Computed values

Calculations on F-43m BeSe(110) on F-43m CuCl(110) with HSE06 hybrid DFT (remark: not checked against measurements) yield a valence-band edge of BeSe above that of CuCl of -0.28 eV and a conduction-band edge of BeSe above that of CuCl of 0.70 eV.